At the r²SCAN+D4 level, a neutral vacancy on the lithium sublattice (V(Li)) (site 1 of 2) in Al1 Li2 Se4 Tl1 (space group I-4, tetragonal) (32 atoms per supercell, pure elements as reference) shows a defect formation energy of 3.65 eV. At the DFT-LDA level, a neutral vacancy on the zirconium sublattice (V(Zr)) (site 1 of 2) in ordered Zr3Ga0.5Al0.5 (space group P-6m2, hexagonal) (24 atoms per supercell, pure elements as reference) (remark: doubtful: it includes the strain energy of another functional's geometry) shows a defect formation energy of 2.32 eV. According to r2SCAN meta-GGA, the (100) surface of Zr3Nb2N5 (space group C2/m) (13.8 Å film) has a density of states within about 0.2 eV of the Fermi level of 0.401 states/eV per atom. At the DFT (PBEsol) level, a (11-20)-oriented surface of As1 Sc2 Se1 (space group R-3m, rhombohedral) (film thickness 7.6 Å) shows a density of states within about 0.2 eV of the Fermi level of 0.604 states/eV per atom. According to DFT (PBEsol), Sr substituting for Lu in M'-LuTaO4 (space group P2/c) (1 in 4) has a substitution energy of 4.17 eV. According to HSE06 hybrid DFT, a (100)-oriented surface of Ba6 Ca1 Mg1 (space group I4/mmm, tetragonal) (film thickness 15.9 Å) has a calculated band gap of 0.00 eV. According to r²SCAN+D3(BJ), a neutral sulfur-on-tin antisite (S(Sn)) in S2 Sn1 Te2 Zr1 (space group P-3m1, trigonal) (24 atoms per supercell, pure elements as reference) has a defect formation energy of 1.11 eV. At the rMS-RPBEl level, a neutral vacancy on the antimony sublattice (V(Sb)) in ordered BiSbSe1.5Te1.5 (space group C2/m, monoclinic) (30 atoms per supercell, pure elements as reference) (remark: doubtful: it includes the strain energy of another functional's geometry) shows a defect formation energy of 1.94 eV. According to EV93, a (010)-oriented surface of Bi1 In1 S2 (space group C2/m, monoclinic) (film thickness 9.3 Å) has an electron affinity of 4.15 eV. According to HSE12s, the (001) surface of ZrGa2Al3 (space group C2/c) (7.8 Å film) has a work function of 4.15 eV. According to HSE06 hybrid DFT, a (101)-oriented slab of Mo1 Si2 (~12 Å thick) has a calculated band gap of 0.00 eV. According to DFT (PBEsol), a (010)-oriented surface of Ga1 Ni1 Y1 (space group Pnma, orthorhombic) (film thickness 4.2 Å) has a work function of 3.17 eV. According to r2SCAN meta-GGA, TiMnGa4 (space group P4/mmm) has a density of states within about 0.4 eV of the Fermi level of 0.277 states/eV per atom. According to HSEsol, Ni1 Pt4 Si3 Sr2 (space group P-4m2, tetragonal) has a density of states within about 0.4 eV of the Fermi level of 0.480 states/eV per atom. At the PET-OMat-S (machine-learned potential) level, Co2 Ru1 Sc3 Sn3 (space group P-62m, hexagonal) shows a volume of 18.1 Å³/atom. According to DFT-LDA, a neutral silicon interstitial (Si(i)) in Ir1 Pt3 Si4 Zr2 (space group P-4m2, tetragonal) (supercell of 40 atoms) has a density of states within about 0.4 eV of the Fermi level of 0.318 states/eV per atom. At the r²SCAN+D3(BJ) level, ordered Hf0.25Ti0.75Br2.5I0.5 (space group Cm, monoclinic) (remark: doubtful) shows a volume of 30.9 Å³/atom. According to DFT-LDA, an indium-on-germanium substitution (In(Ge)) in As2 Ge1 Te4 (space group R-3m, rhombohedral) (1 of 4 replaced) (remark: doubtful: it includes the strain energy of another functional's geometry) has a substitution energy of -0.32 eV. At the r²SCAN+SOC level, a lead-on-indium substitution (Pb(In)) in F1 In2 La6 N1 (space group Fm-3m, cubic) (1 of 8 replaced) shows a density of states within about 0.4 eV of the Fermi level of 0.732 states/eV per atom. According to HSE06 hybrid DFT, a silicon-on-arsenic substitution (Si(As)) in As1 Ca4 Cl1 S2 (space group I4/mmm, tetragonal) (1 of 4 replaced) has a calculated gap between filled and empty levels of 0.777 eV, a net spin moment of the cell of 1 μB and a largest spin moment on one atom of 0.442 μB. According to DFT (PBEsol), a (10-10)-oriented slab of Bi2 In1 Pd6 (thickness ≈ 13 Å, indices referred to the ordered cell, Ni substituted for the outermost Pd) has a mean distance to the nearest neighbour of 2.672 Å, a height between the outermost atoms of 11.12 Å and a distance from a replaced site to the nearest atom of the rest of the film of 2.595 Å. At the DFT (PBEsol) level, a (110)-oriented slab of Ba1 Cd1 (approximately 9 Å thick, with Y on the outermost Ba sites) shows a density of states within about 0.2 eV of the Fermi level of 1.172 states/eV per atom. At the HSE06 hybrid DFT level, ordered Cs0.5Li2.5Bi (space group P3m1, trigonal) shows a calculated band gap of 0.36 eV. According to DFT (PBEsol), Ag1 In1 Mg2 S4 (space group Cm, monoclinic) has an energy of formation of -0.91 eV/atom.